## ordered KLi₄Ta₀.₅Nb₀.₅O₅ in P1, triclinic
DFT-PBEsol results
formation energy referenced to the P1̄ phases of KLi₄NbO₅ and KLi₄TaO₅: -0.083 meV/atom

## Pt₃SSe₅ in P3m1, trigonal, substitutional Cl impurity at the Se site (site 4 of 5), with 5% chlorine
PBE+D3(BJ) results
density of electronic states g(E) within roughly 0.4 eV on either side of the Fermi level: 0.291 states/eV per atom